First-principles data

1. Os adatom on Ir(111): DFT-PBEsol (remark: the same calculation in r2SCAN+rVV10 missed its lab check on barriers; functionals disagree on its spin) minimum activation energy for surface diffusion by hopping 0.580 eV